Simulation summary

HSE run on MgZn4S3Se2 (space group R3m), cell parameters taken from CdZn4S3Se2 finished: calculated smallest direct gap = 2.617 eV